DFT results

[r2SCAN meta-GGA] underdense amorphous InGaZnO4 of density 5.24 g/cm³, O atom (bonded to 2 In and 2 Zn; 3.98 Å from the defect) at an O vacancy (charge 0; the missing O was bonded to 1 In, 2 Ga and 1 Zn; nearest metals Zn at 1.7 Å, Ga at 1.8 Å, Ga at 1.9 Å, In at 2.5 Å and Zn at 3.7 Å) (remark: such values missed their lab check; a learned potential made the glass): quadrupole coupling C_Q of ¹⁷O = 2.61 MHz, field-gradient asymmetry η = 0.83